ZrTa3C4 (Pm-3m) by LAK (remark: doubtful: it includes the strain energy of another functional's geometry) => E_mix (ref. TaC and ZrC, both Fm-3m) -5.374 meV/atom
Zr3TaC4 (Pm-3m) by PBE (remark: doubtful) => E_mix (ref. TaC and ZrC, both Fm-3m) -15.38 meV/atom